Task: estimate the OFR2 result for Cu<sub>2</sub>Ag<sub>2</sub>SnSb (space group P4mm).
Answer: heat of formation 0.08 eV/atom

Task: estimate the SevenNet-l3i5 (machine-learned potential) result for LaSrPdAg (space group Amm2).
Answer: heat of formation -0.50 eV/atom

Q: What does HSE give for Ag<sub>2</sub>HgGeS<sub>2</sub>Te<sub>2</sub> (space group C2)?
A: The heat of formation is -0.24 eV/atom.

Q: What does PET-OMAD-S (machine-learned potential) give for SnGe<sub>3</sub>Si<sub>6</sub> (space group Imm2)?
A: The heat of formation is 0.04 eV/atom.

Task: estimate the r²SCAN result for CuInSe2 (space group P-4m2).
Answer: heat of formation -0.56 eV/atom
In experiments on CuInSe2 (I-42d), the formation enthalpy is -200 kJ/mol.

Task: estimate the r²SCAN result for CsKBr<sub>2</sub> (space group Fm-3m).
Answer: heat of formation -2.04 eV/atom

Q: What does PET-MAD-S 1.6 (machine-learned potential) give for VAgGa (space group P4/nmm)?
A: The heat of formation is -0.11 eV/atom.

Task: estimate the r²SCAN result for Ba3SnS4O (space group R3m).
Answer: heat of formation -1.93 eV/atom

Q: What does GGA-PBEsol give for LaCu (space group R-3m)?
A: The heat of formation is -0.09 eV/atom.

Q: What does GGA-PBEsol give for VZrCN (space group I4<sub>1</sub>md)?
A: The heat of formation is -1.00 eV/atom.

Task: estimate the GGA-PBEsol result for Ni<sub>3</sub>In<sub>2</sub>Ag (space group P6/mmm).
Answer: heat of formation 0.04 eV/atom

Task: estimate the WC result for CsBaP (space group P4/nmm) (remark: doubtful: it includes the strain energy of another functional's geometry).
Answer: heat of formation -0.70 eV/atom